Compound	System	Functional	Remark	Result
amorphous gallium zinc oxide with an atomic Ga:Zn ratio of 2:1	O atom (bonded to 2 Ga and 2 Zn; 3.46 Å from the defect) at interstitial H (charge -1; as H on metal; nearest metals Ga at 1.6 Å, Ga at 2.0 Å, Ga at 2.5 Å, Ga at 3.1 Å and Zn at 3.4 Å)	r2SCAN meta-GGA	such values missed their lab check; a learned potential made the glass; usually not the lowest form at this charge	¹⁷O quadrupolar coupling constant C_Q -3.81 MHz; electric field gradient asymmetry parameter 0.35
amorphous In-Zn oxide (In:Zn = 1:5)	O atom (bonded to 4 Zn at 1.92 to 2.04 Å) (the higher in coupling of 2 such), defect-free, quenched sample 3	LAK on r2SCAN geometries	such values missed their lab check; a learned potential made the glass; the sign means little, as η is near 1	¹⁷O quadrupolar coupling constant C_Q -1.15 MHz
amorphous indium zinc oxide with an atomic In:Zn ratio of 5:1	O atom (bonded to 3 In and 1 Zn; 2.75 Å from the defect) at an O vacancy with one H 2.8 Å away (charge -1; as H on metal; the missing O was bonded to 3 In; the metals nearest to the vacant site are In at 1.5 Å, In at 1.9 Å, In at 2.3 Å, In at 2.8 Å and In at 3.4 Å)	r2SCAN meta-GGA	such values missed their lab check; a learned potential made the glass; metals trap two of the electrons, and in HSE06 such forms are almost never as stable as charge +1	¹⁷O quadrupolar coupling constant C_Q 2.49 MHz; electric field gradient asymmetry parameter 0.66
amorphous indium gallium oxide with an atomic In:Ga ratio of 3:1	O atom (bonded to 4 In; 3.51 Å from the defect) at an O vacancy (charge +2; the missing O was bonded to 4 In; nearest metals In at 2.5 Å, In at 2.6 Å, In at 2.7 Å, In at 2.8 Å and Ga at 2.9 Å)	HSE06 on r2SCAN geometries	such values missed their lab check; a learned potential made the glass; the sign means little, as η is near 1	¹⁷O quadrupolar coupling constant C_Q -3.52 MHz
amorphous InGaZnO4 quenched at 3 K/ps	O atom (bonded to 2 In and 1 Zn; 3.46 Å from the defect) at an O vacancy holding one H (charge -1; as H on metal; the missing O was bonded to 2 In and 2 Zn; nearest metals In at 1.7 Å, Zn at 1.9 Å, In at 2.1 Å, Zn at 2.4 Å and Ga at 3.4 Å)	r2SCAN meta-GGA	such values missed their lab check; a learned potential made the glass; it may ionize in a larger cell; metals trap two of the electrons, and in HSE06 such forms are almost never as stable as charge +1	¹⁷O quadrupolar coupling constant C_Q 5.76 MHz; electric field gradient asymmetry parameter 0.36
amorphous In-Ga-Zn oxide (In:Ga:Zn = 2:1:3)	O atom (bonded to 1 In and 3 Zn; to 4 Zn without the defect; 2.13 Å from the defect) at interstitial H (charge -1; as H on metal; nearest metals Zn at 1.5 Å, Zn at 1.8 Å, Zn at 1.9 Å, Zn at 2.9 Å and Zn at 3.4 Å)	LAK on r2SCAN geometries	such values missed their lab check; a learned potential made the glass; usually not the lowest form at this charge; includes a lasting rearrangement of the glass	¹⁷O quadrupolar coupling constant C_Q 2.11 MHz
amorphous 1:2:1 indium-gallium-zinc oxide	O atom (bonded to 1 In, 2 Ga and 1 Zn at 1.88 to 2.32 Å), quenched sample no. 7, free of defects	r2SCAN with semicore states	such values missed their lab check; a learned potential made the glass	¹⁷O quadrupolar coupling constant C_Q 3.20 MHz
amorphous indium zinc oxide with an atomic In:Zn ratio of 1:1	O atom (bonded to 2 In and 2 Zn; 1.84 Å from the defect) at interstitial H (charge +1; as a hydroxyl; nearest metals In at 2.4 Å, Zn at 2.4 Å, In at 2.7 Å, Zn at 2.7 Å and In at 2.7 Å)	r2SCAN meta-GGA	such values missed their lab check; a learned potential made the glass	¹⁷O quadrupolar coupling constant C_Q -2.57 MHz; electric field gradient asymmetry parameter 0.70